DFT results

- Pt2Si (space group I4/mmm), (100) surface, 4.0 Å film: PET-OMAD-S (machine-learned potential) (remark: doubtful) surface energy σ 1.71 J m⁻²
- (0 0 1) NaCl-type YSb surface, 9.2-Å-thick slab: PBE (remark: doubtful: it includes the strain energy of another functional's geometry) surface energy σ 0.52 J m⁻²
- (1 1 0) LaO surface (space group Fm-3m), 10.8-Å-thick slab: PBEsol surface energy σ 1.46 J m⁻²
- (1 1 1) antifluorite K2S surface, 17.0-Å-thick slab: PBE (remark: doubtful: it includes the strain energy of another functional's geometry) surface energy σ 0.17 J m⁻²
- (0 0 1) Ti2MoSi6 surface (space group C222), 6.5-Å-thick slab: MACE-MPA-0 (machine-learned potential) surface energy σ 1.69 J m⁻²
- (1 1 0) FeB surface (space group I41/amd), 4.1-Å-thick slab: r2SCAN (remark: doubtful: it includes the strain energy of another functional's geometry) surface energy σ 2.21 J m⁻²
- (0 0 1) K2MgH2F2 surface (space group I4/mmm), 13.3-Å-thick slab: PBEsol surface energy σ 0.14 J m⁻²
- CoPt2Ni3 (space group C2/m), (100) surface, 19.2 Å film: PET-OMat-S (machine-learned potential) surface energy σ 1.42 J m⁻²
- MgSi (space group P-1), (010) surface, 5.8 Å film: RPBE (remark: doubtful: it includes the strain energy of another functional's geometry) surface energy σ 0.71 J m⁻²
- (0 0 1) pyrite-type PdSb2 surface, 9.8-Å-thick slab: PBE surface energy σ 0.50 J m⁻²
- (1 1 0) CoCu2 surface (space group Fm-3m), 5.9-Å-thick slab: MEAM (force field) surface energy σ 0.95 J m⁻²
- (0 1 0) NiSb2 surface (space group Pnnm), 12.6-Å-thick slab: LDA surface energy σ 1.06 J m⁻²